Sr₂TlIO₆ (#146) | r²SCAN | CBM effective mass: 1.01 m_e
RuCo₂NiSi₈ (#123) | PBEsol | mean atomic volume: 13.2 Å³/atom
ordered Mg₀.₂₅Cd₀.₇₅S₀.₅Se₀.₅ (#160) | PBEsol | CBM effective mass: 0.11 m_e
ordered In₀.₄Al₀.₆As (#119), constrained to the Ga₂Al₃As₅ lattice | PBEsol (remark: doubtful) | average high-frequency dielectric constant: 10.49 | mean long-wavelength refractive index: 3.239
BaInGeH (#156) | WC | calculated band gap: 0.27 eV
ScRhAu₂ (#123) | PBEsol+SOC | density of states N(E) averaged over approximately EF ± 0.2 eV: 0.172 states/eV per atom
ilmenite-type ZnGeO3 (R-3) | HSE06 (remark: doubtful: it includes the strain energy of another functional's geometry) | ΔEf: -1.68 eV atom⁻¹
ordered Al₀.₅Ga₀.₅PO₄ (#5) | HSE06+BSE | binding energy of the lowest zero-momentum exciton: 1.373 eV | energy of the lowest optically active exciton: 6.026 eV | refractive index n at 589 nm with electron-hole interaction: 1.589
KSnH (Ama2) | BLYP | ΔEf: -0.28 eV atom⁻¹
Ba₃ZrSn₂O₉ (#164) | PBEsol | mean atomic volume: 14.2 Å³/atom
ordered AuSI₀.₇₅Br₀.₂₅ (#1) | HSE06+D3(BJ) | CBM effective mass: 0.59 m_e
CsKRb2Li4Te4 (I4mm) | rev-vdW-DF2 | mean atomic volume: 32.1 Å³/atom
ScRuZn₂ (#139) | HSEsol | density of states N(E) averaged over approximately EF ± 0.2 eV: 0.276 states/eV per atom | Fermi-surface average of vF: 7.657 10⁵ m/s
Cd₃Mn₃Se₄Te₂ (#156) | MACE-MPA-0 (machine-learned potential) (remark: not the ground state; without LO-TO splitting) | highest-frequency Γ mode without LO–TO splitting: 217 cm⁻¹
CsKPtH₂ (#160), constrained to the CsRbPtH₂ lattice | RS-DDH | calculated Eg^dir: 4.378 eV
Gd₂Co₅IrPt₄ (#71) | MACE-MPA-0 (machine-learned potential) | polycrystalline shear modulus in the Voigt-Reuss-Hill approximation: 64.99 GPa | VRH Young's modulus: 172.8 GPa | frequency of the highest optical mode at Γ in the computed cell: 235.7 cm⁻¹ | enthalpy of mixing ΔH_mix from the P6/mmm end members GdIr₃Pt₂ and GdCo₃Pt₂: -10.14 meV/atom | ν_VRH: 0.330 | vL (polycrystal): 4.371 km/s
PtSBr₂ (#11), -1% biaxial strain parallel to (100) | r²SCAN+rVV10 (remark: without LO-TO splitting) | highest-frequency Γ mode without LO–TO splitting: 399 cm⁻¹
SrPdAg (#187) | PBEsol | mean atomic volume: 24.0 Å³/atom
Ga₃AlN₃Sb (#8), -2.4% biaxial strain parallel to (001) | PET-OMat-S (machine-learned potential) | mean atomic volume: 14.7 Å³/atom
TaAsO (P21/c) | r²SCAN | mean atomic volume: 15.5 Å³/atom
Na2H2S (C2/c) | WC (remark: doubtful) | CBM effective mass: 0.43 m_e
ordered Ba₀.₅Sr₀.₅Mg₂Ag₃ (#191) | optB86b-vdW (remark: doubtful: it includes the strain energy of another functional's geometry) | ΔEf: -0.22 eV atom⁻¹
ordered Cd₀.₇₅Zn₀.₂₅S₀.₅Te₀.₅ (#25) | PBEsol+D3(BJ) | directional harmonic mean hole mass ⟨1/mh*⟩⁻¹: 0.150 m_e
Ba4SrTe5 (I4/mmm) | rev-vdW-DF2 (remark: doubtful) | CBM effective mass: 0.30 m_e